DFT results

## bare TiN(100), O atom (bonded to C; 5.3 Å above the adsorbate-free surface's top heavy atom) of intact adsorbed Mo(CO)6, coverage 0.86 per nm²
r²SCAN ΔSCF on r²SCAN+rVV10 geometries results
remark: not checked against measurements; a charge-transfer final state, so the main line may lie higher
core-level O 1s binding-energy shift (relative to O bonded to C in gaseous hexacarbonylmolybdenum, after adding the adsorbate-free surface's work function): -3.40 eV
final-state (screening) part of the O 1s shift (relative to O bonded to C in gaseous hexacarbonylmolybdenum, after adding the adsorbate-free surface's work function): -2.36 eV

## amorphous HfO2 on single-layer WS2, O atom (bonded to 2 Hf at 1.94 to 1.99 Å with an angle of 110°; 0.0 Å from the defect's centre; 1.2 Å into the amorphous HfO2 from the interface) at an O dangling bond (backed by two Hf) (charge -1; 1.2 Å into the amorphous HfO2 from the interface) in a stack
PBEsol ΔSCF on HSE06+D3(BJ) geometries results
remark: atoms' shifts narrowly missed their lab check; one small model of the interface
core-level O 1s binding-energy shift (relative to the mean line inside the amorphous HfO2 without the defect): -0.89 eV
initial-state part of the O 1s shift (relative to the mean line inside the amorphous HfO2 without the defect): -0.73 eV
final-state (screening) part of the O 1s shift (relative to the mean line inside the amorphous HfO2 without the defect): -0.16 eV

## amorphous phase of InGaZnO4 (3 K/ps quench), O atom (neighbours Ga at 1.84 Å (which has 4 O), Ga at 1.88 Å (4 O), In at 2.09 Å (6 O)), non-defective cell, melt-quench realization 7
LAK ΔSCF on r²SCAN geometries results
remark: not checked against measurements; a learned potential made the glass
core-level O 1s binding-energy shift (relative to its element's mean in the defect-free film): 0.23 eV

## model 3 of the polar SiO2/4H-SiC interfaces, O atom (bonded to 2 Si at 1.61 Å with an angle of 158°; 5.4 Å into the amorphous SiO2 from the interface at the Si face (0001) of 4H-SiC) in a stack
HSE06 ΔSCF results
remark: atoms' shifts narrowly missed their lab check; one small model of the interface
core-level O 1s binding-energy shift (relative to the mean line inside the amorphous SiO2): 0.08 eV

## Ga2O3 in the amorphous phase, hydroxyl's O at interstitial H (charge -1; with two electrons trapped on metals)
r²SCAN ΔSCF results
remark: a learned potential made the glass; without the cell's charged background, about 0.2 eV higher per unit of positive charge; most sites include a lasting rearrangement of the glass; most sites are probably less stable than at charge +1
core-level O 1s binding-energy shift (relative to its element's mean in the defect-free film, mean over 16 sites): 0.64 eV
core-level O 1s binding-energy shift (relative to its element's mean in the defect-free film, lowest of 16 sites): -0.17 eV
core-level O 1s binding-energy shift (relative to its element's mean in the defect-free film, highest of 16 sites): 1.93 eV

## HfZrO4 (Pc), Zn on Hf's site, polar orthorhombic phase, Hf and Zr in alternate (001) planes, charge -2, atom: O with 2 Zr at 2.07 to 2.20 Å, 1 Hf at 2.13 Å and 1 Zn at 2.42 Å, 2.4 Å from the defect
r²SCAN ΔSCF results
remark: such values missed their lab check
core-level O 1s binding-energy shift (relative to the same site in the perfect crystal): -0.86 eV
core-level O 1s binding-energy shift (relative to the mean over O's sites in the perfect crystal): -0.64 eV
initial-state part of the O 1s shift (relative to the same site in the perfect crystal): -0.76 eV
final-state (screening) part of the O 1s shift (relative to the same site in the perfect crystal): -0.10 eV

## amorphous mixed oxide of indium, gallium and zinc in the atomic proportions 4:2:3, O atom (neighbours In at 2.08 Å (which has 4 O), In at 2.09 Å (5 O), In at 2.21 Å (6 O); 2.28 Å from the defect) at an O vacancy (charge +2; the missing O was bonded to 4 In; nearest metals In at 2.3 Å, In at 2.3 Å, In at 2.6 Å, In at 2.6 Å and In at 3.3 Å)
LAK ΔSCF on r²SCAN geometries results
remark: not checked against measurements; a learned potential made the glass; without the cell's charged background, about 0.2 eV higher per unit of positive charge
core-level O 1s binding-energy shift (relative to its element's mean in the defect-free film): 0.07 eV

## (001)Si/HfSiO4 structure, O atom (bonded to 2 Si at 1.64 Å with an angle of 142°; 4.1 Å from the defect's centre; 0.1 Å into the Si from the interface) at a Si dangling bond (backed by three Si) (charge +1; 1.0 Å into the Si from the interface) in a stack
r²SCAN ΔSCF on HSE06 geometries results
remark: atoms' shifts narrowly missed their lab check; one small model of the interface
core-level O 1s binding-energy shift (relative to the same atom without the defect): 0.25 eV

## HfO2/In-terminated InAs(001), O atom (bonded to 1 Hf at 1.93 Å and 1 In at 2.02 Å with an angle of 128°; at the interface) in a stack
PBEsol ΔSCF on HSE06 geometries results
remark: atoms' shifts narrowly missed their lab check; one small model of the interface
core-level O 1s binding-energy shift (relative to the mean line inside the amorphous HfO2): -1.36 eV
initial-state part of the O 1s shift (relative to the mean line inside the amorphous HfO2): -0.71 eV
final-state (screening) part of the O 1s shift (relative to the mean line inside the amorphous HfO2): -0.65 eV

## amorphous Al2O3 film on amorphous InGaZn4O7, O atom (bonded to 1 Si at 1.68 Å, 1 Ga at 1.90 Å and 1 Zn at 2.07 Å; bonded to the added Si; 3.7 Å into the amorphous InGaZn4O7 from the interface) at Si on Zn's site with added H (charge +3; 2.3 Å into the amorphous InGaZn4O7 from the interface) in a stack
PBEsol ΔSCF on HSE06 geometries results
remark: atoms' shifts narrowly missed their lab check; one small model of the interface; includes a wider rearrangement of the stack
core-level O 1s binding-energy shift (relative to the mean line inside the amorphous InGaZn4O7 without the defect): 1.88 eV
initial-state part of the O 1s shift (relative to the mean line inside the amorphous InGaZn4O7 without the defect): 1.23 eV
final-state (screening) part of the O 1s shift (relative to the mean line inside the amorphous InGaZn4O7 without the defect): 0.65 eV

## TiN(111)/Hf0.5Zr0.5O2 (orthorhombic)/TiN(111) + 5.6 O/nm², O atom (bonded to 3 Ti at 2.08 to 2.16 Å, 1 Al at 2.11 Å and 1 Hf at 2.15 Å; bonded to the added Al; 1.2 Å outside the electrode's outer plane that the polarization points towards) at Al on N's site (in the electrode's outer plane that the polarization points towards) in a stack
PBEsol ΔSCF on r²SCAN geometries results
remark: atoms' shifts narrowly missed their lab check; one small model of the interface; the oxide has a head-to-head domain wall; includes a wider rearrangement of the stack; atoms move off their sites; the shift's zero is unsure by a few tenths of an eV
core-level O 1s binding-energy shift (relative to the mean line 3 to 5.5 Å from the metal in the orthorhombic Hf0.5Zr0.5O2 without the defect): 0.13 eV
initial-state part of the O 1s shift (relative to the mean line 3 to 5.5 Å from the metal in the orthorhombic Hf0.5Zr0.5O2 without the defect): 0.50 eV
final-state (screening) part of the O 1s shift (relative to the mean line 3 to 5.5 Å from the metal in the orthorhombic Hf0.5Zr0.5O2 without the defect): -0.37 eV

## HfO2(-111) (monoclinic, hydroxylated, 2.3 terminal OH nm⁻² + 2.3 bridging OH nm⁻²), O atom (bonded to C and Hf) of intact adsorbed Hf(OMe)4, 0.76 nm⁻² coverage
PBEsol ΔSCF on r²SCAN+rVV10 geometries results
remark: not checked against measurements; a bond of the surface opens
core-level O 1s binding-energy shift (relative to O bonded to C and Hf in gaseous Hf(OMe)4): -0.31 eV

## monoclinic HfO2(001) on amorphous SiO2, O atom (bonded to 1 Si at 1.57 Å and 1 Hf at 1.95 Å with an angle of 165°; 2.6 Å from the defect's centre; 0.7 Å into the amorphous SiO2 from the interface) at an O vacancy (charge -2; 1.8 Å into the monoclinic HfO2 from the interface) in a stack
PBEsol ΔSCF on HSE06 geometries results
remark: atoms' shifts narrowly missed their lab check; one small model of the interface; includes this model's interface dipole
core-level O 1s binding-energy shift (relative to the mean line inside the monoclinic HfO2 without the defect): -0.60 eV
initial-state part of the O 1s shift (relative to the mean line inside the monoclinic HfO2 without the defect): -1.29 eV
final-state (screening) part of the O 1s shift (relative to the mean line inside the monoclinic HfO2 without the defect): 0.69 eV

## a-Al2O3 functionalized with OH at 7.2 groups/nm², O atom (in a molecule with no bond to the surface; bonded to H and C; donating an H bond to O) of intact adsorbed CF3COOH, 0.90 nm⁻² coverage
r²SCAN ΔSCF on r²SCAN+rVV10 geometries results
remark: not checked against measurements; one small patch, and a learned potential made the glass; the surface is metastable, as it has a lower form; at best metastable, as a reacted form is lower
core-level O 1s binding-energy shift (relative to O bonded to H and C in gaseous CF3COOH): -2.83 eV
initial-state part of the O 1s shift (relative to O bonded to H and C in gaseous CF3COOH): -1.33 eV
final-state (screening) part of the O 1s shift (relative to O bonded to H and C in gaseous CF3COOH): -1.50 eV

## α-quartz silica (P3_221), defect pair of boron at the silicon position and zirconium at the silicon position, charge -1, atom: O with 1 B at 1.46 Å and 1 Zr at 1.89 Å, 1.5 Å from the defect
HSE06 ΔSCF on r²SCAN geometries results
remark: such values missed their lab check
core-level O 1s binding-energy shift (relative to the perfect crystal): -3.02 eV

## amorphous GaZnO_x (Ga/Zn = 5/1), O atom (neighbours Ga at 1.85 Å (which has 4 O), Ga at 1.88 Å (3 O), Zn at 2.18 Å (5 O); 2.71 Å from the defect) at an O vacancy (charge 0; the missing O was bonded to 3 Ga; nearest metals Ga at 1.5 Å, Ga at 1.9 Å, Ga at 2.5 Å, Ga at 3.1 Å and Ga at 3.5 Å)
r²SCAN ΔSCF results
remark: not checked against measurements; a learned potential made the glass
core-level O 1s binding-energy shift (relative to its element's mean in the defect-free film): -0.39 eV